Simulation summary

PBEsol on HSE06 geometries predicts that a complex of Mn substituting for Ga and In substituting for Ga in alpha-GaN (charge 0, spin 2, about Cs symmetry, nucleus: Ga with 4 N at 1.94 to 1.96 Å, 3.13 Å from the atom with the most spin, mean of 2 alike) (remark: the isotropic part lacks core polarization) has an A_iso(⁶⁹Ga) of 13.2 MHz and a b(⁶⁹Ga) (axial hf term, A∥ = a + 2b) of 0.82 MHz.